Computed values

We ran transition-state theory on rev-vdW-DF2//r2SCAN+rVV10 on the reaction Ge2H6(g) → Ge2H5* + H* (dissociative adsorption) at the two atoms of one dimer (bare Si and bare Si) on adsorbate-free Si(001)-(2×1) (surface cell area 2.36 nm²) (remark: r2SCAN+rVV10 missed its lab check on barriers) and found that its log10(k/s⁻¹) from the adsorbed state at 800 °C is 10.6 and its log10(k/s⁻¹) from the adsorbed state at 1000 °C is 10.8.